Calculated properties

Pb2HfSnO6 (I4mm) / r²SCAN / formation energy: -2.24 eV atom⁻¹
Sn5Ge6Si3 (R3m), -1% biaxial strain in the (0001) plane / PET-OMat-S+D3(BJ) (machine-learned potential) / volume per atom: 26.1 A^3/atom
In3Ga2AlP6 (P3m1) / PET-OMat-S+D3(BJ) (machine-learned potential) / volume per atom: 22.8 A^3/atom
PbSnO2, freestanding sheet, uniaxial strain of +1% in the sheet plane, transverse to the shortest primitive vector / LDA / ionization potential (IP): 5.05 eV
Ni8GeSi3 (Imm2), at 2 GPa / PBEsol / volume per atom: 10.7 A^3/atom
WMoS4, freestanding sheet / PBE / ionization potential (IP): 5.81 eV
Ba5V5O14 (P-3m1) / r²SCAN / total magnetic moment per atom: 0.21 μB/atom
In2YAlN4 (Ama2) / PET-OMat-S+D3(BJ) (machine-learned potential) / formation energy: -0.75 eV atom⁻¹